{"compound": "InGaZnO4 in a low-density amorphous state at 5.24 g/cm³", "system": "O atom (bonded to 1 Ga and 3 Zn; 2.88 Å from the defect) at interstitial H (charge -1; as H on metal; nearest metals Zn at 1.7 Å, Zn at 1.8 Å, Zn at 3.5 Å, Ga at 3.6 Å and In at 3.7 Å)", "method": "LAK on r2SCAN geometries", "remark": "such values missed their lab check; a learned potential made the glass; usually not the lowest form at this charge; includes a lasting rearrangement of the glass", "quadrupole coupling C_Q of ¹⁷O [MHz]": 3.15}